Relaxed structures from a DFT study of Ca on Al's site next to N on O's site in Al2O3 (R-3c)

They can include metastable forms and reference structures, such as a clean host or a free molecule. Learned potentials proposed many of the starting structures, and made any amorphous part.

A periodic cell (Al75CaNO113, charge -1, net moment 1 μB), relaxed in DD-r2SCAN (32.2% exact exchange):
190
Lattice="4.7188 10.8976 -4.2966 7.0782 -9.5354 -4.2966 -11.797 -1.3622 -4.2966" pbc="T T T"
O -0.731 -1.477 -11.833
O 1.637 0.112 -11.808
O -0.902 1.36 -11.804
Al 0.003 -0.018 -10.984
Al -0.013 -2.746 -10.524
Al -2.352 1.367 -10.503
Al 2.357 1.363 -10.492
O -1.64 -5.342 -9.659
O -3.802 -4.092 -9.673
O 0.905 -4.105 -9.679
O -1.642 -2.846 -9.673
O 3.073 -2.848 -9.675
O -3.986 -1.256 -9.671
O 0.699 -1.284 -9.731
O 5.45 -1.253 -9.669
O -1.453 -0.009 -9.669
O 5.473 1.247 -9.71
O -3.975 1.256 -9.653
O -1.643 2.845 -9.668
O -3.81 4.092 -9.665
O 0.897 4.118 -9.718
O -1.649 5.353 -9.676
O 3.265 0.008 -9.633
O 0.731 1.253 -9.629
O 3.076 2.822 -9.623
Al -0.007 -5.456 -8.828
Al -4.719 -5.449 -8.836
Al -2.373 -1.381 -8.831
Al 2.322 -1.406 -8.849
Al 7.095 -1.367 -8.831
Al -4.716 2.724 -8.827
Al 4.77 2.711 -8.818
Al -0.022 2.777 -8.826
Al -2.364 6.821 -8.831
Al -4.719 -8.171 -8.352
Al -2.364 -4.092 -8.359
Al 2.362 -4.132 -8.355
Al -4.708 0.01 -8.352
Al -0.054 -0.035 -8.375
Al 4.766 -0.028 -8.364
Al 9.439 0 -8.36
Al -2.395 4.105 -8.352
Al 2.354 4.143 -8.365
Al -4.723 8.174 -8.354
O 1.484 -0.405 -7.585
O 1.271 2.995 -7.56
O -0.917 -9.534 -7.506
O -3.085 -8.286 -7.507
O -5.447 -6.696 -7.526
O -0.732 -6.712 -7.502
O 1.439 -5.479 -7.519
O -3.275 -5.443 -7.53
O -5.444 -4.197 -7.519
O -0.732 -4.214 -7.518
O 4.003 -4.209 -7.52
O 1.634 -2.737 -7.502
O -3.1 -2.625 -7.525
O 6.36 -2.619 -7.52
O -5.617 -1.359 -7.509
O -0.958 -1.397 -7.531
O 3.805 -1.377 -7.532
O 8.54 -1.372 -7.524
O -3.082 -0.109 -7.515
O 6.4 -0.13 -7.524
O -5.441 1.476 -7.511
O -0.721 1.471 -7.515
O 4.297 1.478 -7.545
O 8.726 1.474 -7.517
O -3.283 2.724 -7.517
O 6.251 2.781 -7.497
O -5.439 3.978 -7.516
O -0.824 4.028 -7.497
O 3.993 3.973 -7.51
O 8.739 3.984 -7.519
O -7.803 5.558 -7.523
O -3.104 5.578 -7.522
O 1.628 5.61 -7.527
O -5.637 6.804 -7.531
O -0.923 6.822 -7.519
O -3.088 8.075 -7.508
Ca 2.326 1.353 -6.921
Al -7.074 -6.804 -6.679
Al -2.377 -6.807 -6.68
Al 2.363 -6.822 -6.676
Al -4.724 -2.724 -6.679
Al -0.012 -2.743 -6.687
Al 4.721 -2.726 -6.68
Al 9.438 -2.732 -6.683
Al -7.081 1.368 -6.674
Al -2.355 1.366 -6.677
Al 7.086 1.369 -6.685
Al 4.719 5.447 -6.68
Al -4.729 5.451 -6.682
Al -0.011 5.455 -6.687
Al -2.35 9.546 -6.68
Al 2.377 -9.537 -6.217
Al -0.001 -5.462 -6.203
Al 4.724 -5.454 -6.206
Al -4.731 -5.432 -6.222
Al -2.364 -1.363 -6.209
Al 2.323 -1.436 -6.233
Al 7.089 -1.368 -6.211
Al -7.087 -1.347 -6.194
Al -9.436 2.72 -6.2
Al -4.721 2.72 -6.205
Al 4.742 2.723 -6.183
Al -0.022 2.759 -6.185
Al -2.367 6.814 -6.207
Al 2.358 6.816 -6.211
Al 7.077 6.819 -6.209
O 3.098 -8.063 -5.376
O 0.923 -6.815 -5.367
O 5.636 -6.81 -5.362
O -1.642 -5.553 -5.369
O 3.086 -5.563 -5.367
O 7.802 -5.559 -5.362
O -8.719 -3.972 -5.366
O -4.005 -3.968 -5.373
O 0.71 -3.997 -5.358
O 5.447 -3.986 -5.372
O 3.279 -2.765 -5.374
O -6.167 -2.715 -5.365
O -1.462 -2.733 -5.376
O -8.718 -1.472 -5.354
O -3.997 -1.47 -5.373
O 0.689 -1.506 -5.364
O 5.474 -1.496 -5.36
O -6.351 0.112 -5.351
O -1.645 0.107 -5.366
O -3.808 1.361 -5.369
O -6.353 2.611 -5.36
O -1.663 2.623 -5.365
O -3.998 4.191 -5.368
O 0.713 4.231 -5.353
O 5.456 4.212 -5.364
O -1.456 5.465 -5.359
O 3.275 5.462 -5.367
O 0.723 6.712 -5.376
O 5.442 6.706 -5.373
O 3.084 8.283 -5.378
O 0.923 9.535 -5.373
O -8.523 1.367 -5.347
O 0.804 1.437 -5.262
O 5.673 1.365 -5.348
O 3.165 2.673 -5.27
N 3.078 -0.022 -5.241
Al 4.727 -8.175 -4.532
Al -2.369 -4.069 -4.534
Al 2.353 -4.093 -4.532
Al -9.438 0.003 -4.526
Al -4.716 0 -4.534
Al 0.004 0.012 -4.529
Al 4.773 -0.011 -4.502
Al -2.359 4.092 -4.53
Al 2.369 4.096 -4.52
Al 4.717 8.175 -4.544
Al 2.389 -6.793 -4.054
Al -4.721 -2.72 -4.06
Al -0.003 -2.722 -4.061
Al 4.715 -2.73 -4.062
Al -2.358 1.365 -4.054
Al 2.367 1.389 -4.101
Al 0.002 5.449 -4.059
Al 4.723 5.449 -4.056
Al -7.076 1.359 -4.049
O 1.64 -5.329 -3.221
O -0.913 -4.083 -3.221
O 3.804 -4.089 -3.219
O -3.084 -2.816 -3.228
O 1.638 -2.83 -3.222
O -5.436 -1.255 -3.23
O -0.726 -1.254 -3.219
O 4.012 -1.27 -3.189
O -3.272 0 -3.223
O 1.438 0.006 -3.206
O -0.752 1.247 -3.18
O -5.434 1.251 -3.223
O 4.012 1.257 -3.17
O -3.084 2.834 -3.217
O 1.647 2.85 -3.195
O -0.911 4.082 -3.22
O 3.817 4.118 -3.182
O 1.636 5.345 -3.218
Al -2.353 -1.359 -2.387
Al 2.359 -1.352 -2.388
Al 0.007 2.72 -2.387
Al 0.001 0.005 -1.911
O 0.912 -1.359 -1.071
O -1.634 -0.113 -1.067
O 0.724 1.474 -1.061

A periodic cell (Al75CaNO113, charge -2), relaxed in DD-r2SCAN (32.2% exact exchange):
190
Lattice="4.7188 10.8976 -4.2966 7.0782 -9.5354 -4.2966 -11.797 -1.3622 -4.2966" pbc="T T T"
O -0.73 -1.476 -11.805
O 1.635 0.113 -11.824
O -0.906 1.365 -11.827
Al 0 -0.001 -10.972
Al 0.011 -2.722 -10.5
Al -2.348 1.366 -10.502
Al 2.358 1.363 -10.509
O -1.633 -5.327 -9.661
O -3.801 -4.07 -9.653
O 0.911 -4.093 -9.666
O -1.626 -2.83 -9.666
O 3.076 -2.838 -9.68
O 0.726 -1.256 -9.679
O -3.972 -1.25 -9.68
O 5.439 -1.247 -9.679
O -1.441 -0.005 -9.685
O 3.277 -0.001 -9.689
O -3.975 1.259 -9.668
O 0.724 1.251 -9.686
O 5.439 1.255 -9.673
O -1.633 2.849 -9.686
O 3.088 2.839 -9.697
O -3.802 4.085 -9.667
O 0.91 4.09 -9.689
O -1.642 5.345 -9.668
Al 0.002 -5.453 -8.83
Al -4.728 -5.43 -8.818
Al -2.345 -1.354 -8.828
Al 2.362 -1.362 -8.834
Al 7.066 -1.354 -8.83
Al -4.71 2.721 -8.829
Al 0.007 2.726 -8.819
Al 4.709 2.723 -8.831
Al -2.365 6.81 -8.829
Al -4.715 -8.159 -8.363
Al -2.351 -4.088 -8.356
Al 2.355 -4.086 -8.357
Al -4.71 -0.011 -8.351
Al 9.438 0.008 -8.355
Al -2.351 4.086 -8.355
Al 2.362 4.082 -8.36
Al -4.738 8.169 -8.354
Al 0.02 0.016 -8.332
Al 4.7 0.011 -8.343
O 3.823 -1.399 -7.567
O 1.67 -0.145 -7.57
O -0.782 1.486 -7.604
O 1.444 2.748 -7.58
O 4.021 4.005 -7.57
O -0.917 -9.539 -7.53
O -3.08 -8.284 -7.532
O -5.448 -6.699 -7.51
O -0.725 -6.708 -7.534
O 1.445 -5.456 -7.524
O -3.27 -5.44 -7.514
O -5.444 -4.209 -7.514
O -0.716 -4.204 -7.523
O 3.98 -4.193 -7.516
O -3.056 -2.624 -7.514
O 1.636 -2.633 -7.527
O 6.357 -2.606 -7.521
O -5.536 -1.43 -7.538
O -0.905 -1.36 -7.52
O 8.52 -1.333 -7.512
O -7.475 -0.13 -7.477
O -3.077 -0.115 -7.523
O 6.351 -0.105 -7.522
O -5.395 1.49 -7.514
O 3.996 1.491 -7.54
O 8.717 1.481 -7.522
O -3.267 2.737 -7.519
O 6.177 2.725 -7.526
O -5.441 3.98 -7.518
O -0.732 3.988 -7.525
O 8.717 3.979 -7.523
O -7.789 5.562 -7.512
O -3.087 5.559 -7.523
O 1.635 5.562 -7.529
O -5.629 6.802 -7.504
O -0.924 6.809 -7.523
O -3.091 8.065 -7.53
Al -7.078 -6.812 -6.681
Al -2.363 -6.812 -6.687
Al 2.359 -6.811 -6.682
Al -4.687 -2.751 -6.682
Al 0.009 -2.732 -6.677
Al 4.719 -2.72 -6.687
Al 9.445 -2.683 -6.682
Al -7.029 1.382 -6.676
Al -2.347 1.362 -6.685
Al 7.085 1.367 -6.68
Al -4.718 5.446 -6.681
Al -0.005 5.443 -6.683
Al 4.714 5.446 -6.688
Al -2.363 9.535 -6.681
Al 2.315 1.376 -6.587
Al 2.35 -9.527 -6.204
Al -4.724 -5.458 -6.207
Al -0.002 -5.458 -6.209
Al 4.705 -5.436 -6.211
Al -7.025 -1.358 -6.213
Al -2.358 -1.368 -6.203
Al 7.084 -1.357 -6.207
Al 2.366 -1.343 -6.216
Al -4.698 2.727 -6.209
Al 0.013 2.695 -6.179
Al 4.721 2.727 -6.224
Al -9.47 2.773 -6.212
Al -2.363 6.814 -6.208
Al 2.35 6.811 -6.206
Al 7.071 6.787 -6.21
O 3.219 0.038 -5.477
N 0.853 1.313 -5.467
O 3.129 2.736 -5.46
O 3.086 -8.061 -5.368
O 0.918 -6.819 -5.382
O 5.623 -6.797 -5.364
O -1.641 -5.56 -5.384
O 3.078 -5.56 -5.37
O -8.72 -3.992 -5.368
O -3.998 -3.986 -5.373
O 0.718 -4.007 -5.369
O 5.436 -3.975 -5.368
O -6.159 -2.733 -5.365
O -1.456 -2.746 -5.384
O 3.272 -2.734 -5.374
O -8.716 -1.467 -5.402
O -3.99 -1.486 -5.357
O 0.716 -1.538 -5.382
O 5.466 -1.491 -5.37
O -1.685 0.097 -5.366
O -8.528 1.354 -5.405
O -3.813 1.365 -5.366
O 5.677 1.368 -5.387
O -6.344 2.616 -5.371
O -1.674 2.629 -5.378
O -4 4.203 -5.369
O 5.46 4.202 -5.378
O 0.705 4.254 -5.388
O -1.462 5.464 -5.369
O 3.277 5.467 -5.374
O 0.708 6.728 -5.384
O 5.441 6.693 -5.366
O 3.063 8.274 -5.353
O 0.901 9.542 -5.369
O 7.782 -5.527 -5.316
O -6.322 0.11 -5.317
Al 0.014 0.006 -4.599
Al 4.753 0.003 -4.554
Al 2.343 4.091 -4.56
Al 4.723 -8.171 -4.534
Al -2.36 -4.093 -4.533
Al 2.35 -4.089 -4.535
Al -9.441 -0.002 -4.548
Al -4.699 -0.001 -4.52
Al -2.361 4.094 -4.535
Al 4.704 8.154 -4.518
Al 2.36 -6.817 -4.061
Al -4.728 -2.728 -4.059
Al -0.013 -2.713 -4.052
Al 4.711 -2.719 -4.064
Al -7.071 1.349 -4.062
Al -2.348 1.362 -4.063
Al 4.715 5.437 -4.065
Al 0.013 5.461 -4.058
Ca 2.342 1.348 -3.819
O 1.641 -5.358 -3.219
O -0.92 -4.089 -3.224
O 3.808 -4.092 -3.222
O 1.63 -2.894 -3.211
O -3.107 -2.849 -3.219
O -5.443 -1.258 -3.213
O -0.834 -1.306 -3.233
O 3.996 -1.258 -3.217
O 1.27 -0.29 -3.159
O -3.293 0.007 -3.213
O -0.754 1.248 -3.183
O -5.445 1.257 -3.207
O -3.091 2.836 -3.218
O 1.501 3.127 -3.167
O -0.952 4.118 -3.218
O 3.811 4.089 -3.219
O 1.648 5.458 -3.236
Al -2.4 -1.375 -2.386
Al 2.352 -1.424 -2.369
Al -0.045 2.749 -2.387
Al -0.032 -0.057 -1.93
O -1.651 -0.12 -1.061
O 0.732 1.471 -1.11
O 0.895 -1.398 -1.011

A periodic cell (Al75CaNO113), relaxed in r2SCAN:
190
Lattice="4.7594 10.9914 -4.332 7.1392 -9.6175 -4.332 -11.8986 -1.3739 -4.332" pbc="T T T"
O -0.736 -1.5 -11.938
O 1.661 0.118 -11.91
O -0.899 1.368 -11.889
Al 0.01 -0.033 -11.098
Al -0.019 -2.773 -10.618
Al -2.373 1.369 -10.587
Al 2.382 1.402 -10.604
O 0.726 -1.3 -9.858
O -3.843 -4.127 -9.752
O 3.112 -2.887 -9.756
O 5.505 -1.26 -9.758
O -1.472 -0.032 -9.754
O 5.53 1.264 -9.793
O 0.91 4.139 -9.788
O -1.659 5.384 -9.756
O -1.653 -5.384 -9.74
O 0.936 -4.114 -9.729
O -1.66 -2.869 -9.75
O -4.041 -1.269 -9.749
O 3.318 0.05 -9.735
O 0.779 1.223 -9.652
O -4.018 1.258 -9.739
O -1.647 2.85 -9.743
O 3.111 2.857 -9.721
O -3.841 4.116 -9.746
Al 2.452 -1.368 -9.076
Al -4.762 -5.5 -8.913
Al -0.014 -5.491 -8.9
Al -2.431 -1.406 -8.903
Al 7.166 -1.384 -8.908
Al -4.765 2.736 -8.916
Al 4.812 2.744 -8.901
Al -0.009 2.781 -8.887
Al -2.38 6.867 -8.915
Al 2.426 -4.207 -8.519
Al -0.109 -0.098 -8.466
Al -4.758 -8.243 -8.42
Al -2.394 -4.126 -8.425
Al -4.773 0.004 -8.422
Al 4.847 -0.017 -8.423
Al 9.518 -0.001 -8.423
Al -2.403 4.12 -8.424
Al 2.379 4.158 -8.423
Al -4.757 8.243 -8.429
O -0.919 -9.605 -7.581
O -3.109 -8.354 -7.567
O -5.492 -6.758 -7.59
O -0.726 -6.747 -7.57
O -3.304 -5.493 -7.59
O 1.467 -5.452 -7.581
O -5.495 -4.243 -7.581
O -0.741 -4.223 -7.569
O 4.002 -4.217 -7.591
O -3.154 -2.655 -7.586
O 6.424 -2.643 -7.583
O 1.466 -2.375 -7.553
O -5.685 -1.377 -7.573
O -1.034 -1.415 -7.576
O 3.886 -1.387 -7.607
O 8.614 -1.385 -7.585
N 1.477 -0.782 -7.594
O -3.136 -0.107 -7.576
O 6.467 -0.127 -7.586
O -0.707 1.441 -7.573
O -5.5 1.487 -7.578
O 4.297 1.496 -7.629
O 8.802 1.487 -7.576
O -3.31 2.737 -7.584
O 6.293 2.796 -7.575
O 1.316 2.969 -7.608
O -5.492 4.005 -7.585
O -0.812 4.034 -7.563
O 4.032 4.009 -7.583
O 8.816 4.013 -7.581
O -7.863 5.596 -7.576
O -3.118 5.618 -7.592
O 1.644 5.641 -7.585
O -5.679 6.855 -7.601
O -0.927 6.869 -7.583
O -3.115 8.143 -7.557
Ca 2.299 1.198 -7.085
Al 4.772 -2.74 -6.756
Al -4.763 5.486 -6.795
Al -2.353 9.643 -6.751
Al -7.132 -6.87 -6.738
Al -2.391 -6.857 -6.733
Al 2.38 -6.862 -6.734
Al -4.783 -2.757 -6.737
Al 9.515 -2.757 -6.741
Al -0.127 -2.735 -6.655
Al -7.155 1.369 -6.744
Al -2.373 1.371 -6.736
Al 7.142 1.389 -6.742
Al -0.005 5.481 -6.746
Al 4.759 5.48 -6.736
Al 2.404 -9.607 -6.267
Al -4.768 -5.492 -6.267
Al 4.761 -5.5 -6.252
Al -7.147 -1.368 -6.251
Al -2.435 -1.359 -6.251
Al 7.14 -1.378 -6.26
Al -9.522 2.745 -6.262
Al -4.766 2.729 -6.269
Al -2.353 6.868 -6.274
Al 2.377 6.866 -6.254
Al -0.008 -5.49 -6.249
Al 4.737 2.727 -6.246
Al 0.012 2.751 -6.23
Al 7.141 6.871 -6.249
Al 2.397 -1.393 -6.05
O 3.126 -8.122 -5.425
O 0.932 -6.856 -5.426
O 5.683 -6.869 -5.407
O -1.657 -5.594 -5.412
O 3.112 -5.604 -5.412
O 7.867 -5.608 -5.413
O -8.791 -4.011 -5.405
O -4.046 -4.008 -5.414
O 0.72 -3.999 -5.424
O 5.485 -4.013 -5.424
O 3.295 -2.793 -5.408
O -6.227 -2.747 -5.407
O -1.507 -2.739 -5.393
O -8.789 -1.487 -5.401
O -4.055 -1.483 -5.414
O 5.489 -1.497 -5.409
O -6.415 0.119 -5.409
O -1.676 0.102 -5.4
O -8.598 1.383 -5.403
O -3.844 1.375 -5.412
O 5.697 1.37 -5.402
O -6.408 2.649 -5.405
O -1.658 2.63 -5.414
O 3.144 2.66 -5.359
O -4.014 4.219 -5.441
O 0.716 4.249 -5.397
O 5.49 4.232 -5.416
O -1.465 5.504 -5.407
O 3.3 5.497 -5.412
O 0.729 6.757 -5.419
O 5.488 6.754 -5.417
O 3.106 8.346 -5.418
O 0.931 9.618 -5.417
O 0.687 -1.514 -5.311
O 3.131 0.032 -5.298
O 0.84 1.38 -5.334
Al 4.766 -8.245 -4.57
Al -2.403 -4.114 -4.561
Al 2.365 -4.143 -4.554
Al -9.515 0.004 -4.58
Al -4.769 0.006 -4.575
Al -2.355 4.11 -4.58
Al 2.387 4.107 -4.574
Al 4.756 8.238 -4.588
Al -0.03 0.012 -4.531
Al 4.774 -0.005 -4.546
Al 2.374 1.38 -4.16
Al 2.41 -6.859 -4.085
Al 4.762 -2.761 -4.083
Al -4.765 -2.745 -4.091
Al -7.137 1.386 -4.092
Al -2.391 1.375 -4.084
Al 0.01 5.493 -4.091
Al 4.753 5.483 -4.096
Al -0.008 -2.738 -4.034
O 1.651 -5.38 -3.253
O -5.482 -1.258 -3.264
O -5.484 1.281 -3.257
O -3.116 2.874 -3.253
O -0.922 -4.124 -3.244
O 3.836 -4.131 -3.245
O 1.655 -2.863 -3.231
O -3.118 -2.849 -3.247
O -0.748 -1.261 -3.213
O 4.043 -1.292 -3.217
O -3.307 0.003 -3.245
O 1.446 0.007 -3.22
O -0.764 1.261 -3.211
O 4.028 1.255 -3.228
O 1.649 2.863 -3.237
O -0.932 4.125 -3.247
O 3.841 4.136 -3.224
O 1.653 5.384 -3.245
Al -2.388 -1.374 -2.397
Al 2.38 -1.361 -2.403
Al 0.004 2.744 -2.408
Al 0 0.004 -1.908
O 0.923 -1.374 -1.074
O -1.65 -0.111 -1.066
O 0.728 1.488 -1.066

A periodic cell (Al75CaNO113, charge -1, net moment 1 μB), relaxed in r2SCAN:
190
Lattice="4.7594 10.9914 -4.332 7.1392 -9.6175 -4.332 -11.8986 -1.3739 -4.332" pbc="T T T"
O -0.737 -1.49 -11.93
O 1.652 0.113 -11.905
O -0.91 1.371 -11.901
Al 0.003 -0.018 -11.076
Al -0.013 -2.769 -10.608
Al -2.372 1.379 -10.587
Al 2.377 1.375 -10.575
O -3.835 -4.128 -9.753
O 0.913 -4.14 -9.758
O -1.656 -2.87 -9.752
O 3.1 -2.872 -9.753
O -4.021 -1.267 -9.75
O 0.705 -1.295 -9.81
O 5.52 1.258 -9.79
O 0.905 4.153 -9.797
O -1.663 5.399 -9.756
O -1.654 -5.388 -9.739
O 5.496 -1.264 -9.748
O -1.465 -0.009 -9.748
O 3.293 0.007 -9.713
O -4.009 1.267 -9.732
O 0.737 1.264 -9.709
O 3.103 2.847 -9.703
O -1.657 2.87 -9.748
O -3.842 4.127 -9.744
Al -4.759 -5.497 -8.911
Al -0.006 -5.503 -8.902
Al -2.394 -1.392 -8.906
Al 2.342 -1.417 -8.922
Al 7.156 -1.379 -8.906
Al -4.756 2.748 -8.901
Al 4.81 2.735 -8.893
Al -0.021 2.799 -8.901
Al -2.384 6.88 -8.906
Al -4.76 -8.241 -8.419
Al 2.382 -4.166 -8.42
Al -2.384 -4.127 -8.426
Al -4.749 0.01 -8.419
Al -0.053 -0.034 -8.441
Al 4.806 -0.027 -8.43
Al 9.52 0 -8.427
Al -2.415 4.14 -8.418
Al 2.375 4.176 -8.432
Al -4.763 8.245 -8.421
O -0.925 -9.616 -7.568
O -3.111 -8.358 -7.569
O -5.493 -6.753 -7.588
O -0.738 -6.769 -7.564
O -3.304 -5.49 -7.592
O 1.452 -5.526 -7.581
O -5.492 -4.233 -7.58
O -0.738 -4.249 -7.58
O 4.038 -4.245 -7.582
O 1.649 -2.758 -7.563
O -3.127 -2.647 -7.587
O 6.415 -2.642 -7.582
O -5.667 -1.372 -7.573
O -0.965 -1.408 -7.592
O 3.838 -1.387 -7.593
O 8.613 -1.383 -7.586
O 1.5 -0.404 -7.647
O -3.109 -0.11 -7.577
O 6.454 -0.131 -7.586
O -5.488 1.489 -7.573
O -0.728 1.484 -7.577
O 4.33 1.492 -7.609
O 8.801 1.487 -7.579
O -3.311 2.748 -7.579
O 6.304 2.804 -7.56
O 1.285 3.014 -7.623
O -5.486 4.013 -7.578
O 4.028 4.008 -7.572
O 8.814 4.019 -7.581
O -0.829 4.061 -7.56
O -7.87 5.606 -7.585
O -3.131 5.626 -7.584
O 1.642 5.656 -7.589
O -5.686 6.863 -7.594
O -0.931 6.881 -7.581
O -3.115 8.145 -7.57
Ca 2.347 1.364 -6.973
Al -7.134 -6.863 -6.736
Al -2.398 -6.866 -6.737
Al 2.383 -6.88 -6.733
Al -0.011 -2.766 -6.744
Al 9.519 -2.756 -6.74
Al -4.765 -2.747 -6.737
Al 4.762 -2.749 -6.737
Al -7.142 1.38 -6.731
Al -2.376 1.377 -6.734
Al 7.147 1.381 -6.743
Al -4.77 5.498 -6.739
Al -0.012 5.502 -6.744
Al 4.759 5.493 -6.737
Al -2.37 9.629 -6.737
Al 2.397 -9.619 -6.267
Al -4.772 -5.479 -6.271
Al -0.001 -5.509 -6.252
Al 4.765 -5.501 -6.256
Al -2.384 -1.375 -6.258
Al 2.345 -1.441 -6.277
Al 7.15 -1.379 -6.26
Al -4.761 2.744 -6.254
Al -2.387 6.873 -6.256
Al 2.378 6.874 -6.26
Al 7.138 6.877 -6.258
Al -7.148 -1.357 -6.244
Al -9.517 2.743 -6.25
Al 4.781 2.746 -6.232
Al -0.021 2.78 -6.233
O 3.125 -8.133 -5.421
O 0.931 -6.874 -5.411
O 5.685 -6.869 -5.406
O -1.657 -5.601 -5.413
O 3.112 -5.611 -5.411
O 7.87 -5.607 -5.407
O -8.794 -4.006 -5.41
O -4.04 -4.002 -5.418
O 0.717 -4.031 -5.402
O 5.494 -4.021 -5.416
O -1.474 -2.756 -5.42
O 3.308 -2.788 -5.418
O -6.222 -2.739 -5.411
O -8.793 -1.485 -5.399
O -4.032 -1.483 -5.418
O 0.694 -1.518 -5.407
O 5.521 -1.509 -5.405
O -6.405 0.114 -5.395
O -1.659 0.108 -5.41
O -8.596 1.379 -5.391
O -3.841 1.373 -5.413
O 5.721 1.377 -5.394
O -6.408 2.634 -5.404
O -1.677 2.646 -5.41
O -4.032 4.228 -5.412
O 5.503 4.247 -5.408
O 0.72 4.266 -5.398
O -1.468 5.512 -5.404
O 3.303 5.508 -5.411
O 0.729 6.769 -5.42
O 5.489 6.763 -5.417
O 3.11 8.354 -5.422
O 0.931 9.617 -5.417
N 3.105 -0.021 -5.279
O 0.811 1.448 -5.306
O 3.192 2.696 -5.314
Al 4.767 -8.246 -4.572
Al -2.389 -4.105 -4.573
Al 2.373 -4.128 -4.571
Al -9.52 0.002 -4.565
Al -4.757 0 -4.573
Al 0.003 0.013 -4.569
Al -2.379 4.127 -4.569
Al 2.39 4.131 -4.559
Al 4.758 8.246 -4.583
Al 4.811 -0.011 -4.545
Al 2.409 -6.852 -4.085
Al 4.756 -2.754 -4.094
Al -4.762 -2.743 -4.092
Al -0.003 -2.746 -4.092
Al -7.137 1.371 -4.081
Al -2.378 1.377 -4.085
Al 2.39 1.397 -4.135
Al 0.002 5.495 -4.091
Al 4.764 5.496 -4.087
O -3.11 -2.841 -3.254
O -5.483 -1.266 -3.257
O 1.654 -5.375 -3.247
O -0.922 -4.119 -3.248
O 3.836 -4.125 -3.246
O 1.652 -2.854 -3.249
O -0.733 -1.264 -3.246
O 4.044 -1.281 -3.217
O -3.3 -0.001 -3.249
O 1.45 0.005 -3.233
O -5.481 1.262 -3.25
O -0.759 1.258 -3.206
O 4.047 1.269 -3.195
O -3.111 2.859 -3.243
O 1.662 2.874 -3.223
O -0.918 4.117 -3.246
O 3.85 4.154 -3.207
O 1.651 5.391 -3.245
Al -2.374 -1.371 -2.409
Al 2.378 -1.364 -2.41
Al 0.008 2.743 -2.409
Al 0 0.005 -1.924
O 0.919 -1.371 -1.08
O -1.649 -0.114 -1.076
O 0.73 1.486 -1.07
